Calculated properties

OH-terminated amorphous SiO2 (4.1 OH/nm²), reaction O-H* + (O)2Hf(NEtMe)2* → (O)3Hf(NEtMe)* + HNEtMe (later ligand exchange; following O-H* + Hf(NEtMe)4 → O-Hf(NEtMe)3* + HNEtMe and then O-H* + O-Hf(NEtMe)3* → (O)2Hf(NEtMe)2* + HNEtMe; the grafted Hf is bonded to two O of the surface), surface cell area 1.45 nm² by r²SCAN+rVV10 (remark: not checked against measurements; may be largely strain; one patch of a glass that a learned potential made) → reaction energy ΔE_r to the isolated products 0.26 eV, surface reaction energy excluding product desorption -0.85 eV, energy cost of desorbing the gaseous product from the surface 1.11 eV
EtCp(ads) + O(ads) → cyclo[C(CHCH3)CHCHCHCH](ads) + OH(ads) on Rh(111) by rev-vdW-DF2 (remark: not checked against measurements) → ΔE_rxn (species adsorbed separately) -0.17 eV
dimerized Si(100)-(2×1) with one terminal Si-I bond per dimer atom, etch step (*Si)2(*SiI)SiI + I2(g) → (*Si)(*SiI)SiI2 + *SiI (I2 breaking the Si-Si back bond), 1.18 nm² supercell by RPBE//r²SCAN+rVV10 (remark: not checked against measurements; a ligand bridges two atoms, which the equation doesn't show; includes the strain of a crowded layer) → reaction energy from separated reactants to product 3.97 eV
surface reaction cyclo[CH(O)CHCH2CH2CHCH](ads) → cyclo[CH(O)CHCH2CHCHCH](ads) + H(ads) on Ir(111) by optB88-vdW//rev-vdW-DF2 (remark: not checked against measurements) → ΔE_rxn (species adsorbed separately) -0.64 eV
elementary step RuO(CHD)* → RuO* + CHD* over Ru(0001), chd: 1,3-cyclohexadiene by r²SCAN+rVV10//rev-vdW-DF2 (remark: this method puts whole depositions too far uphill) → ΔE_rxn (species adsorbed separately) 0.21 eV
BPSG with an atomic ratio B:P:Si = 3:2:14 (modeled as Si28B6P4O75), reaction B-O + HCl → B-Cl + H-O of one molecule with one B-O bond, local environment of one typical 1.36 Å bond: 3 O around the attacked B, 1 B and 1 Si around the departing O, with a 137° bond angle at the latter by r²SCAN on r²SCAN+rVV10 geometries (remark: the same calculation in r2SCAN+rVV10 missed its lab check on reaction energies; the glass is a bond-switching model; the attacked bond doesn't fully break) → reaction energy ΔE referenced to the isolated molecule and the bare glass, negative if favorable 0.61 eV
decomposition of adsorbed MoO(OH)Cl2 to adsorbed MoOCl2 and adsorbed OH on the Mo(321) surface by rev-vdW-DF2 (remark: this method puts whole depositions too far uphill) → ΔE_rxn (species adsorbed separately) -0.46 eV
Ti(CH3)F3* + H* → TiF3* + CH4* on γ-TiAl(110) (Al termination) by RPBE//rev-vdW-DF2 (remark: this method puts whole depositions too far uphill; may include the slab's own magnetism) → ΔE_rxn (species adsorbed separately) 0.10 eV
cobalt (0001) with 100% of its fcc hollows filled by adsorbed H, reaction HfCl4 → HfCl3* + Cl*, 0.84 nm² surface unit cell by RPBE//r²SCAN+rVV10 (remark: not checked against measurements) → energy of the adsorbed products relative to the separated reactants 2.03 eV
bond scission in CH3N(CH2)NH2* to give CH3NCH2* and NH2* on a β-Mo2N(001) slab terminated by Mo and N atoms by r²SCAN+rVV10//rev-vdW-DF2 (remark: not checked against measurements) → ΔE_rxn (species adsorbed separately) -2.03 eV
otherwise clean Si0.75Ge0.25(001)-(2×1), reaction H* + H* → H2(g) (recombinative desorption) at the two atoms of one dimer (Si-H and Si-H), surface cell area 2.41 nm² by r²SCAN+rVV10 (remark: not checked against measurements; one random arrangement of the alloy) → reaction energy ΔE_r to the isolated products 2.04 eV, surface reaction energy excluding product desorption 1.99 eV, energy cost of desorbing the gaseous product from the surface 0.05 eV
otherwise clean Si(001)-(2×1) surface, reaction SiH2* → SiH* + H* (decomposition of an adsorbed fragment; the group's H moves to a surface Si atom that is bonded to its site) bridging neighbouring atoms of two dimers in one row (Si and Ge), surface cell area 2.36 nm² by RPBE//r²SCAN+rVV10 (remark: not checked against measurements) → reaction energy to the product at the most stable site found -0.54 eV
BBB(a) → B2(a) + B(a) on Al3Sc(111)-Al/Sc by RPBE//rev-vdW-DF2 (remark: not checked against measurements; the surface itself rearranges; an adsorbed atom has sunk below the surface) → ΔE_rxn (species adsorbed separately) -0.75 eV
a-HfO2 with a surface OH coverage of 6.7 per nm², reaction O-H* + Hf(NMe2)4 → O-Hf(NMe2)3* + HNMe2 (Hf(NMe2)4 = tetrakis(dimethylamido)hafnium) at a full inhibitor layer of trichloro(propyl)silane (bound by Si(nPr)Cl3 + H* → SiC3H7Cl2* + HCl; 2.5 per nm²), less one molecule per cell,, 1.19 nm² surface unit cell by r²SCAN+rVV10 (remark: not checked against measurements; a surface atom is drawn up, over an unknown barrier; one patch of a glass that a learned potential made) → energy of the adsorbed products relative to the separated reactants -1.21 eV, energy of the separated products relative to the separated reactants -0.38 eV
amorphous Si2N2O (1.7 NH2/nm², 3.4 OH/nm², 3.4 NH/nm²), reaction N-H* + PCl3 → N-PCl2* + HCl, 1.18 nm² surface unit cell by ωB97M-V//r²SCAN+rVV10 (remark: not checked against measurements; its edge-sharing tetrahedra may be unusually reactive; one patch of a glass that a learned potential made; the adsorbed by-product has given its proton to another atom; the slab has a lower form) → energy of the adsorbed products relative to the separated reactants -0.93 eV, reaction energy for desorption of the gaseous product 0.62 eV
H-terminated Ge(001)-(2×1) except at the reaction site, reaction GeH3* + H* → GeH2* + H2(g) (elimination from an adsorbed fragment; the group's H leaves with the other site's H) at neighbouring atoms of two dimers in one row (Ge-GeH3 and Ge-H), surface cell area 2.56 nm² by HSE06-D3(BJ)//r²SCAN+rVV10 (remark: not checked against measurements) → reaction energy ΔE_r to the isolated products 0.96 eV, surface reaction energy excluding product desorption 2.21 eV
clean (110) facet of W, reaction HfCp(NMe2)3 → C11H22HfN3* + H* (by C-H scission; HfCp(NMe2)3 = (cyclopentadienyl)tris(dimethylamido)hafnium) at a full inhibitor layer of benzaldehyde (bound by benzaldehyde → C7H5O* + ½ H2; 2.0 per nm²), less one molecule per cell,, 1.48 nm² surface unit cell by optB88-vdW//r²SCAN+rVV10 (remark: not checked against measurements) → energy of the adsorbed products relative to the separated reactants -2.43 eV
clean (100) surface of TiN, reaction [C6H5N]H* + MoCp2H2 → [C6H5N]MoH(C5H5)2* + H2 (MoCp2H2 = bis(cyclopentadienyl)dihydridomolybdenum) at a full inhibitor layer of aniline (bound by aniline → C6H6N* + ½ H2; 4.5 per nm²), less one molecule per cell,, 1.78 nm² surface unit cell by rev-vdW-DF2//r²SCAN+rVV10 (remark: not checked against measurements; other bonds change too) → energy of the adsorbed products relative to the separated reactants 1.46 eV, energy of the separated products relative to the separated reactants 1.39 eV
bare cubic TaN(100), distorted, reaction MoO2Cl2 → MoOCl2* + O*, 1.54 nm² surface unit cell by r²SCAN+rVV10 (remark: not checked against measurements; a structure isn't fully relaxed; other bonds change too; the ideal slab's distortion is peculiar to this cell; the product is barely a minimum) → energy of the adsorbed products relative to the separated reactants -5.43 eV
a-Al2O3 with a surface OH coverage of 7.2 per nm², reaction SiHCl3 → SiHCl2* + Cl*, 1.11 nm² surface unit cell by HSE06-D3(BJ)//r²SCAN+rVV10 (remark: not checked against measurements; a product has no bond to the surface, and might desorb; one patch of a glass that a learned potential made; other bonds change too; the slab has a lower form) → energy of the adsorbed products relative to the separated reactants -1.31 eV
the reaction AlBrCl3* → AlCl3* + Br* on Al-terminated Al3Ta(110) by r²SCAN+rVV10//rev-vdW-DF2 (remark: this method puts whole depositions too far uphill) → ΔE_rxn (species adsorbed separately) -0.27 eV
clean (111) facet of Cu, reaction AlH3(NMe3) → AlH2(NMe3)* + H* (AlH3(NMe3) = trihydrido(trimethylamine)aluminium), 0.88 nm² surface unit cell by r²SCAN+rVV10 (remark: not checked against measurements) → reaction energy to the adsorbed products relative to the separated reactants (annealed surface) -2.16 eV
SiN:H (Si-rich, amorphous, H content 13 at.%, model Si52N56H16), reaction Si-Si + HF → Si-F + H-Si of one molecule with one Si-Si bond, one representative bond, r = 2.41 Å, attacked atom Si (neighbors H ×1, N ×2, Si ×1), leaving atom Si (neighbors N ×3, Si ×1, angles to the bond 107°/110°/111°) by r²SCAN on r²SCAN+rVV10 geometries (remark: the same calculation in r2SCAN+rVV10 missed its lab check on reaction energies; the glass is a bond-switching model) → reaction energy ΔE referenced to the isolated molecule and the bare glass, negative if favorable -0.85 eV
scission of CH3CC* into CH2CC* and H* on Si-terminated MnP-type RhSi(011) (cell axes ordered b < a < c) by r²SCAN+rVV10//rev-vdW-DF2 (remark: not checked against measurements) → ΔE_rxn (species adsorbed separately) 0.73 eV